{"formula": "Cs2AgLuBr6", "sg": "No. 225", "xc": "HSE06", "computed Eg (direct) [eV]": 4.83, "computed Eg^SOC [eV]": 4.28}
{"formula": "C26H32N10NiS2", "sg": "P-1", "xc": "HSE06", "computed Eg (direct) [eV]": 4.97}
{"formula": "Sc4C2SeS", "sg": "P-6m2", "xc": "HSE06", "computed Eg (direct) [eV]": 1.30, "computed Eg^SOC [eV]": 0.00}
{"formula": "C15H15N3O2S", "sg": "P-1", "xc": "r²SCAN+rVV10", "computed Eg (direct) [eV]": 2.57}